With r²SCAN+rVV10, we obtain for RuO4 on θ = 0.5 ML O (threefold hollows, 2×1) on Mo(110) (coverage 0.89 per nm², intact) (remark: partly dissociated, with a bond stretched by over 18%; at best metastable, as a reacted form is lower in r2SCAN+rVV10; a bond of the surface opens) a deformation energy of the surface of 0.86 eV, a deformation energy of the adsorbate of 7.94 eV, an interaction energy of the deformed adsorbate and surface of -15.48 eV, a nonlocal dispersion term of the adsorption energy of -0.58 eV, a zero-point energy change on adsorption of -0.01 eV and a highest harmonic wavenumber of the adsorbate of 1010 cm-1. Calculations on a pair of neutral Be and Ar atoms in vacuum (lowest electronic state found, head-on collision, by centre-of-mass energy) with scalar-relativistic ωB97M-V (remark: not checked against measurements) yield a distance of closest approach (at 1 eV) of 2.120 Å, a distance of closest approach (at 3 eV) of 1.629 Å, a distance of closest approach (at 10 eV) of 1.263 Å, a distance of closest approach (at 30 eV) of 0.995 Å, a distance of closest approach (at 100 eV) of 0.696 Å and a distance of closest approach (at 300 eV) of 0.4519 Å. Calculations on an N vacancy near the interface of Si3N4 on the polar faces of Al0.25Ga0.75N (1.8 Å into the amorphous Si3N4 from interface 2, the N face, (000-1), of Al0.25Ga0.75N against Si3N4, at a site bonded to 3 Si) with HISS (remark: one site in one model; the carrier is trapped on other atoms nearby; the same calculation in HSE06 missed its lab check) yield an effective correlation energy U (charge +1) of 0.95 eV and an effective correlation energy U (charge 0) of -1.18 eV. With r²SCAN+rVV10, we obtain for the reaction O-MoOCl3* + H2S → O-MoOCl2(SH)* + HCl (co-reactant's ligand exchange; following O-H* + MoOCl4 → O-MoOCl3* + HCl; the grafted Mo is bonded to one O of the surface) on α-cristobalite SiO2(101) with 4.9 single Si-OH groups per nm² (1.63 nm² cell) a zero-point correction to the activation barrier (from the adsorbed state) of -0.08 eV, a zero-point correction to the transition-state energy (relative to the separated reactants) of 0.01 eV, a zero-point correction to the adsorption energy before reaction of 0.09 eV and a zero-point correction to the reaction energy (from the separated reactants to the separated products) of 0.01 eV. With r²SCAN on r²SCAN+rVV10 geometries, we obtain for a Cl atom (in Cl5Si2; bonded to Si; Cl-Si 2.09 Å) of reacted Si2Cl6 (split into Cl5Si2 (on Si) and Cl (on Si)) on clean Si(100)-p(2×2) surface with asymmetric dimers (coverage 0.85 per nm²) (remark: other products may be lower) a Bader charge of Cl (ground state) of -0.73 e, a Bader charge of Cl (with the core hole, counting its charge) of -0.04 e and an adsorbate's gain of Bader electrons with the core hole (which overstates the charge transfer) of 0.26. With r²SCAN+rVV10, we obtain for hexafluorobutadiene adsorbed on bare bixbyite In2O3(111) (coverage 0.56 per nm², intact) (remark: electrons probably enter the slab's conduction band, so it's sensitive to the cell and method; a lower structure may have been missed; a bond of the surface opens) a nonlocal dispersion term of the adsorption energy of -0.52 eV. With B3LYP-D4/C-PCM, we obtain for the Si-Ge bond-breaking step in wet etching of SiGe (modeled by the Si(OH)3-GeH3 cluster) by liquid water (3 further explicit waters, in pure water, associative path) (remark: this method missed its lab check; ωB97M-V's barriers for Ge and SiGe are far above those from measured etch rates) a Gibbs energy rise at 25 °C (between the two points that set ωB97M-V's barrier) of 87.2 kJ/mol. With rev-vdW-DF2, we obtain for CH3C(O)NC on Ru(10-15) a net Bader charge on the adsorbate of -0.99 e, a work function change on adsorption (one adsorbate per 1.35 nm²) of -0.21 eV and a highest harmonic wavenumber of the adsorbate of 3053 cm-1. Calculations on Co3Ti surface alloy on Co(0001), confined to the top layer with RPBE (remark: the added element's arrangement is assumed) yield a work function of 4.4 eV. With HSE06, we obtain for an yttrium-site vacancy in cubic Y2O3 (charge +2, spin 3/2, on the Y site with 6 O at a mean 2.28 Å, about C2 symmetry, nucleus: Y with 6 O at 2.22 to 2.32 Å, 2.29 Å from the atom with the most spin, mean of 2 alike) (remark: the state is in doubt; the ground state is unsure; the isotropic part lacks core polarization) an isotropic ⁸⁹Y hyperfine coupling a of 2.20 MHz and an axial ⁸⁹Y hyperfine coupling b (A∥ = a + 2b) of 0.08 MHz. With RPBE, we obtain for an O vacancy near the interface of SiO2 on the polar faces of 4H-SiC (3.5 Å into the amorphous SiO2 from interface 1, the Si face, (0001), of 4H-SiC against SiO2, total charge 0, reaction: Si-Si + H2 → Si-H + H-Si) (remark: one path at one site in one model; not checked against measurements) an energy of the initial state relative to the neutral site alone and H2 in the gas of 0.60 eV, an energy of the transition state relative to the neutral site alone and H2 in the gas of 2.38 eV and an energy of the final state relative to the neutral site alone and H2 in the gas of -0.29 eV. Calculations on the etch step (*Ge)2(*GeH)GeH + HF(g) + H2O(g) → (*Ge)(*GeH)GeHF + *GeH + H2O(g) (HF breaking the Ge-Ge back bond, with H2O as the proton's relay) on (2×1)-reconstructed Ge(100) surface with each dimer atom capped by a single H (1.28 nm² cell) with r²SCAN+rVV10 (remark: its k-points omit Γ, so the gap may be too wide) yield a lowest unoccupied level of the slab (after the step, with any gaseous product gone, relative to vacuum) of -3.79 eV. Calculations on the reaction Sc(acac)* + H* → Sc* + Hacac* on Sc/Si-terminated ScSi(010) (axes c < a < b) (Hacac: acetylacetone (enol), acac: acetylacetonate) with RPBE//rev-vdW-DF2 (remark: this method puts whole depositions too far uphill; the program warned about an electronic state) yield a reaction energy (each species adsorbed separately) of 3.29 eV. Calculations on an aluminum substitutional on lanthanum in hexagonal La2O3 (P-3m1, no. 164) (charge +1, spin 1/2, about Cs symmetry, nucleus: La with 7 O at 2.32 to 2.67 Å, 2.67 Å from the atom with the most spin) with HSE06 (remark: the isotropic part lacks core polarization) yield a principal ¹³⁹La hyperfine value (smallest in size) of -25.8 MHz, a principal ¹³⁹La hyperfine value (middle in size) of -25.9 MHz and a principal ¹³⁹La hyperfine value (largest in size) of 57.1 MHz. With ωB97X-D3(BJ), we obtain for gaseous NI3⁻ (doublet, anion of: nitrogen triiodide) a Hirshfeld charge on the N atom of -0.25 e, a least positive Hirshfeld charge on one I atom of -0.26 e, a most positive Hirshfeld charge on one I atom of -0.24 e, a Hirshfeld spin population on the N atom of 0.30, a lowest Hirshfeld spin population on one I atom of 0.22 and a highest Hirshfeld spin population on one I atom of 0.25. Calculations on fluorite-type PtSn2 (Fm-3m) (r2SCAN structure) with r²SCAN + Boltzmann transport with a constant mean free path (remark: not checked against measurements) yield a transverse orbital magnetoresistance Δρ/ρ (averaged over three axes, with field times mean free path at 100 T nm) of 0.99 %, a transverse orbital magnetoresistance Δρ/ρ (averaged over three axes, with field times mean free path at 1000 T nm) of 33 %, a longitudinal orbital magnetoresistance Δρ/ρ (averaged over three axes, with field times mean free path at 100 T nm) of 0.48 % and a longitudinal orbital magnetoresistance Δρ/ρ (averaged over three axes, with field times mean free path at 1000 T nm) of 8.2 %. Calculations on Pca2₁ Hf0.5Zr0.5O2 with Al on 12.5% and Nb on 12.5% of the cation sites (stress-free, one quasi-random Hf12Zr12Al4Nb4O64 cell, single domain, axis 1 the long one and 3 along the polarization as counted from fluorite) with r²SCAN+rVV10 (remark: not checked against measurements) yield an elastic constant C44 of 76 GPa, an elastic constant C55 of 52 GPa and an elastic constant C66 of 95 GPa. Calculations on Rh(C2H4) on Rh(211) with rev-vdW-DF2 yield a shortest bond from adsorbate Rh to surface Rh of 2.55 Å, a longest Rh-C bond length within the adsorbate of 2.17 Å, a C-H bond length within the adsorbate of 1.09 Å and a C-C bond length within the adsorbate of 1.41 Å. Calculations on an iron interstitial in hexagonal GaN (in the growth that favours it most, with chemical potentials relative to the elements of -0.09 eV for Fe) with r²SCAN with HSE06 band edges (remark: a lower state may be missing; an unsure finite-size correction; not checked against measurements) yield a formation energy with Fermi level at valence band top (charge +3) of 1.20 eV. With r²SCAN+rVV10, we obtain for single Sn atom on freestanding pristine monolayer GaS (remark: this method missed its lab check) a binding energy (at its deepest site, against the free atom, positive if bound) of 0.82 eV, an energy relative to the free atom (at the transition state for passing through) of 1.15 eV, an energy relative to bulk Sn (at its deepest site) of 2.57 eV and an energy relative to bulk Sn (at the transition state for passing through) of 4.54 eV. Calculations on gaseous GaCl(NH2) (name: amidochlorogallium) with ωB97M-V//ωB97X-D3(BJ) (remark: not checked against measurements) yield a vertical ionization energy of 8.74 eV, an adiabatic ionization energy of 7.42 eV, a vertical electron affinity of 1.70 eV, an adiabatic electron affinity of 2.33 eV and an anion vertical detachment energy of 2.89 eV. With transition-state theory on rev-vdW-DF2//r²SCAN+rVV10, we obtain for the reaction [C2H3O2]* + AlMe3 → Me* + [C2H3O2]AlMe2* (AlMe3 = trimethylaluminium) at a full inhibitor layer of acetic acid (bound by AcOH + OH* → C2H3O2* + H2O; 5.4 per nm²), less one molecule per cell, on amorphous Al2O3 surface with an OH density of 7.2 nm⁻² (1.11 nm² cell, gas at 10 Pa) (remark: not checked against measurements; a chelated product may be lower; one patch of a glass that a learned potential made; other bonds change too; the product can fall back, so it assumes a further step that takes 1 s; the reference layer relaxed to a lower form; the slab has a lower form; with estimated vibrations) a log10 of the net rate per site in s⁻¹, ignoring competing reactions (150 °C) of -12.6, a log10 of the net rate per site in s⁻¹, ignoring competing reactions (250 °C) of -13.1 and a log10 of the net rate per site in s⁻¹, ignoring competing reactions (350 °C) of -13.5. Calculations on one Ni atom on a free-standing trigonal-prismatic (1H) MoSe2 monolayer lacking one Se atom in the upper face and the Se atom directly beneath it (where it lands, in a periodic sheet of 79 atoms) with HSE06+rVV10 on r²SCAN+rVV10 geometries yield a highest filled level relative to the vacuum (on the atom's side) of -5.69 eV and a lowest empty level relative to the vacuum (on the atom's side) of -4.09 eV. With HSE06 on r²SCAN geometries, we obtain for an In atom (with a share of the trapped electrons; neighbours O at 2.14, 2.20, 2.25, 2.26 and 2.27 Å; nearest metal Ga at 2.81 Å; 2.0 Å from the defect) at an O vacancy holding one H (charge -1; as H on metal; the missing O was bonded to 1 In, 2 Ga and 1 Zn; nearest metals Ga at 1.8 Å, In at 2.0 Å, In at 2.2 Å, Zn at 2.5 Å and In at 3.2 Å) in amorphous multicomponent oxide with In, Ga and Zn cations in a mole ratio of 1:2:1 (remark: such values missed their lab check, which had only other elements; a learned potential made the glass; the structure isn't a minimum in HSE06; metals trap two of the electrons, and in HSE06 such forms are almost never as stable as charge +1; the sign means little, as η is near 1) a quadrupole coupling C_Q of ¹¹⁵In of -111 MHz and a field-gradient asymmetry η of 1. With ωB97X-D3(BJ), we obtain for gaseous Si(SiMe3)F3 (name: trifluoro(trimethylsilyl)silane) a Hirshfeld charge on the central Si atom of 0.46 e, a Hirshfeld charge on the trimethylsilyl ligand of 0.13 e and a Hirshfeld charge on each F atom of -0.20 e. With ωB97X-D3(BJ), we obtain for gaseous HfCp2H2 (name: bis(cyclopentadienyl)dihydridohafnium) a Hirshfeld charge on the Hf atom of 0.41 e, a Hirshfeld charge on each cyclopentadienyl ligand of -0.01 e and a Hirshfeld charge on each lone H on the central Hf of -0.20 e. With PBE0-D3(BJ), we obtain for the gas-phase reaction TiCl3(OMe) → TiHCl3 + HCHO a magnitude of the transition state's imaginary frequency of 320 cm-1, a C-H distance in the transition state (breaking bond) of 2.241 Å, a Ti-O distance in the transition state (breaking bond) of 2.200 Å and a Ti-H distance in the transition state (forming bond) of 1.697 Å. Calculations on a vacuum-separated ZrO2 (110) slab containing 4 cation planes and constructed from the nonpolar orthorhombic structure (space group Pbcn) (indexed on a 5.0 × 5.6 × 5.2 Å cell, with 3 H2O taken up on each face per 39 Å² cell) with LDA on r²SCAN+rVV10 geometries (remark: not checked against measurements; the Pbcn crystal isn't quite a minimum; it may have no barrier to the lower form; only metastable) yield an energy relative to the bulk monoclinic (P21/c) phase and free H2O at 0 K of 1.8 meV per cation. Calculations on a hydrogen interstitial adjacent to a sulfur substitutional on oxygen in β-Ga2O3 (charge +1, on the O site with 3 Ga at 1.84 to 1.94 Å, atom: Ga with 3 O at 1.81 to 1.86 Å and 1 S at 2.19 Å, 2.2 Å from the defect) with r²SCAN ΔSCF (remark: such values missed their lab check, which had only other elements) yield a core-level Ga 2p binding-energy shift (relative to the same site in the perfect crystal) of 0.43 eV, a core-level Ga 2p binding-energy shift (relative to the mean over Ga's sites in the perfect crystal) of 0.48 eV, an initial-state part of the Ga 2p shift (relative to the same site in the perfect crystal) of 0.71 eV and a final-state (screening) part of the Ga 2p shift (relative to the same site in the perfect crystal) of -0.28 eV. With LDA, we obtain for rutile-structured TiO2 with Ti-site Te substitution (2 in 8 f.u.) (one quasi-random cell, stress-free, space group Cm, the ideal rutile cell's axes a ≤ b) (remark: not checked against measurements; undoped rutile TiO2 comes out much too soft; includes local shifts around the defects) a mean polar displacement of Ti along a of 0.015 Å, a mean polar displacement of Ti along b of 0.015 Å and a mean polar displacement of Ti along c of 0.101 Å. With ωB97X-D3(BJ), we obtain for the transition state of the gas-phase oxidative addition Mo(CH2CHCH2)Cp(CO) + H2O → MoH(CH2CHCH2)Cp(OH)(CO) (singlet path) a O-H distance (breaking bond) of 1.43 Å, a O-H Mayer bond order (breaking bond) of 0.28, a Mo-O distance (forming bond) of 2.15 Å, a Mo-O Mayer bond order (forming bond) of 0.64, a Mo-H distance (forming bond) of 1.74 Å and a Mo-H Mayer bond order (forming bond) of 0.43. Calculations on MoO2(HBr)(NH)Br on β-Mo2N(001) with both Mo and N atoms in the terminating layer with optB88-vdW//rev-vdW-DF2 (remark: the same calculation in rev-vdW-DF2 missed its lab check; some starts fell apart, so it may be short-lived) yield a formation energy (against Mo(s), HBr(g), NH3(g), H2O(g) and H2(g)) of -5.35 eV.